DFT results

| Formula | Space group | Case | Theory | Remark | Result |
|---|---|---|---|---|---|
| otherwise hydrogen-covered silicon (001)-(2×1) surface | - | reaction SiHCl3(g) → SiHCl2* + Cl* (dissociative adsorption; SiHCl2 goes to the Sn atom and Cl to the Si atom) at the two atoms of one dimer (bare Si and bare Sn), 2.36 nm² cell | HSE06-D3(BJ)//r2SCAN+rVV10 | not checked against measurements | E$_{ads}$ of the unreacted molecule (negative = bound) -0.55 eV; ΔE$_{rxn}$ from the separated reactants to the product -2.07 eV |
| single N atom inserted into amorphous Ta$_{36}$Si$_{14}$N$_{50}$ | - | in one cell, at the highest saddle of the easiest endless path, with nearby atoms Ta 1.89, Ta 1.99, Ta 2.23 Å away, without zero-point energy | r2SCAN meta-GGA | not checked against measurements; the glass itself settled at a site, which makes this unsure; a saddle's energy may be too low, if the glass itself settled; exchange with the host's own atoms wasn't searched, and may be easier; for H in metallic glasses such barriers are mostly above the measured ones; a learned potential made the glass | diffusion activation energy E$_D$ 2.88 eV |
| the gas-phase reaction LaCl → La + Cl | - | - | a collision-limit estimate on PBE0-D3(BJ) | not checked against measurements; a ground state's spin is unsure; spin-orbit coupling is treated only roughly | maximum possible log10 k∞ at 200 °C, k∞ in s⁻¹ -40.7; maximum possible log10 k∞ at 300 °C, k∞ in s⁻¹ -31.1; maximum possible log10 k∞ at 400 °C, k∞ in s⁻¹ -24.3 |
| a-Si$_3$N$_4$ slab terminated by NH$_2$ (4.3 nm⁻²) and NH (4.3 nm⁻²) | - | reaction N-H* + HfCl4 → N-HfCl3* + HCl at a full inhibitor layer of butyltrihydroxysilane (bound by Si(nBu)(OH)3 + NH2* → SiC4H11O3* + NH3; 3.4 per nm²), 1.16 nm² cell | r2SCAN+rVV10 | not checked against measurements; its edge-sharing tetrahedra may be unusually reactive; one patch of a glass that a learned potential made; the separated products may be too high; the slab has a lower form | reaction energy from the separated reactants to the separated products 0.92 eV |
| clean Mo(110) surface | - | reaction Ru(tmm)(CO)3 → Ru(tmm)(CO)2* + CO* (Ru(tmm)(CO)3 = tricarbonyl(trimethylenemethane)ruthenium) at a full inhibitor layer of acetylacetone (enol) (bound by Hacac → C5H7O2* + ½ H2; 3.3 per nm²), 1.54 nm² cell, gas at 10 Pa | transition-state theory on r2SCAN+rVV10 | not checked against measurements; a higher saddle may lie on the way; an unconfirmed saddle; with estimated vibrations | log10 of the site-normalised net rate (s⁻¹) at 150 °C, parallel reactions not considered -29.1; log10 of the site-normalised net rate (s⁻¹) at 250 °C, parallel reactions not considered -24.1; log10 of the site-normalised net rate (s⁻¹) at 350 °C, parallel reactions not considered -20.6 |
| one added water molecule (whole or as two hydroxyls) in amorphous In-Ga-Zn oxide (In:Ga:Zn = 1:1:4) | - | mean over sites beside voids, Fermi level at the conduction band minimum, against water vapour | HSE06 hybrid DFT | a learned potential made the glass; not checked against measurements, and a related check on crystals missed; without dispersion | formation energy (charge 0, as two hydroxyls) -1.04 eV; formation energy (charge 0, as a whole molecule) -0.36 eV |
| reaction Ru(tmm)* → Ru* + tmm* on Al-terminated RuAl(100) | - | tmm: trimethylenemethane | harmonic transition-state theory on RPBE//rev-vdW-DF2 | - | log10(k$_1$/s⁻¹), forward step, T = 200 °C -5.5; log10(k$_1$/s⁻¹), forward step, T = 300 °C -2.5; log10(k$_1$/s⁻¹), forward step, T = 400 °C -0.4; lg(k$_{rev}$/s⁻¹) at 300 °C, site-normalised, unit coverages -1.9 |
| amorphous TiO2 with 4.1 OH per nm² | - | reaction C4H12NOSi* + H2 → C4H13NOSi + H* at a full inhibitor layer of bis(dimethylamino)dimethylsilane (bound by SiMe2(NMe2)2 + H* → SiC4H12N* + C2H7N; 2.0 per nm²), 1.46 nm² cell, gas at 10 Pa | transition-state theory on r2SCAN+rVV10 | this method missed its lab check on layers' densities and losses; one patch of a glass that a learned potential made | common logarithm of k$_{des}$ in s⁻¹ for the volatile product at 250 °C 9.7; log10 γ (γ = reaction probability per collision) at 250 °C -20.8 |
| cubic InP | No. 216 | Gd at the In position, neutral | r2SCAN + T-matrix and Boltzmann transport | this method missed its lab check | lattice thermal conductivity at room temperature for a defect concentration of 1 × 10¹⁷ cm⁻³ 63.6 W/m-K; phonon thermal conductivity at room temperature and a defect density of 1 × 10¹⁸ cm⁻³ 59.2 W/m-K; lattice thermal conductivity at room temperature for a defect concentration of 1 × 10¹⁹ cm⁻³ 43.0 W/m-K; lattice heat conductivity for 1 × 10²⁰ defects per cubic centimetre at room temperature 24.1 W/m-K; lattice thermal conductivity (LTC) with 1 × 10^21 defects/cm^3 at room temperature 10.8 W/m-K |
| hexagonal GeO$_2$ | - | N at the O position, charge -1, atom: O with 2 Ge at 1.73 to 1.80 Å, 3.0 Å from the defect | r2SCAN meta-GGA | - | O Bader charge q (ground state) -1.27 e; change in O Bader charge relative to the perfect crystal -0.01 e |
| TiN(001)/a-HfO$_2$/TiN(001) stack | - | O atom (bonded to 3 Hf at 2.01 to 2.27 Å; 1.7 Å from the defect's centre; 3.5 Å into the amorphous HfO2 from the electrode's outer plane) at an O vacancy (2.0 Å into the amorphous HfO2 from the electrode's outer plane) in a stack | PBEsol ΔSCF on r2SCAN geometries | atoms' shifts narrowly missed their lab check; one small model of the interface; the stack has a lower, rebuilt form | defect-induced shift in the O 1s binding energy of the same atom 0.70 eV; initial-state term of ΔE$_B$(O 1s) relative to the same atom in the defect-free model 0.90 eV; final-state component of the O 1s CLS vs. the same atom in the defect-free cell -0.20 eV |
| amorphous Ga-Zn mixed oxide with a molar Ga-to-Zn ratio of 5:1 | - | Ga atom (neighbours O at 1.88, 1.92, 2.00, 2.01 and 2.02 Å; nearest metal Ga at 2.85 Å; 4.24 Å from the defect) at an O vacancy (charge +1; the missing O was bonded to 3 Ga; nearest metals Ga at 1.6 Å, Ga at 2.7 Å, Ga at 2.8 Å, Ga at 3.1 Å and Ga at 3.4 Å) | HSE06 on r2SCAN geometries | a learned potential made the glass; this form is never the stable one in HSE06 | s-projected atomic spin population (PAW sphere) 0.004 electrons; atomic p spin population (PAW sphere) 0.003 electrons; d-projected spin population within the atomic PAW sphere 0.001 electrons |
| ferroelectric orthorhombic HfO$_2$ | - | C at the O position complexed with a H interstitial defect, in its lowest form at each charge | DD-r2SCAN | its two charges lie on unlike sites or axes; not checked against measurements | trap level E$_t$ − E$_v$ (1+/1−) 3.33 eV; pressure coefficient of ε(+1/-1) − E$_V$ 4 meV/GPa; pressure coefficient of the (+1/-1) transition level relative to the conduction band, as depth below the CBM 8 meV/GPa |
| CH$_2$C(O)CHCC(CC)CC(a) → CH$_2$C(O)CHCC(C)CC(a) + C(a) on the ruthenium (10$\bar{1}$1) surface | - | - | harmonic transition-state theory on optB88-vdW//rev-vdW-DF2 | the same calculation in rev-vdW-DF2 missed its lab check on barriers | log10(k$_1$/s⁻¹), forward step, T = 200 °C 2.4; log10(k$_1$/s⁻¹), forward step, T = 300 °C 4.3; log10(k$_1$/s⁻¹), forward step, T = 400 °C 5.6; lg(k$_{rev}$/s⁻¹) at 300 °C, site-normalised, unit coverages -1.9 |
| polar orthorhombic (Pca21) Hf0.5Zr0.5O2 with Te on 12.5% of the cation sites | - | stress-free, one quasi-random Hf14Zr14Te4O64 cell | r2SCAN+rVV10 | not checked against measurements | mean optical dielectric constant 5.16 |
| HfCp2Me2 adsorbed on W(110), with half a layer of O in threefold hollows (2×1) | - | coverage 0.88 per nm², reacted: split into HfC11H13 (on O) and CH3 (on W), 1 Hf-C bond opened | vdW-DF2 | not checked against measurements; other products may be lower | reactive adsorption energy from the gas (negative if exothermic) -1.34 eV |